Task: estimate the PBEsol result for the (1 1 0) surface of ordered Mg0.5Cd0.5S (P4/mmm) (10.6 Å film).
Answer: nearest-neighbor distance averaged over all atoms 2.595 Å, film thickness (nucleus to nucleus) 8.297 Å and minimum interatomic distance 2.500 Å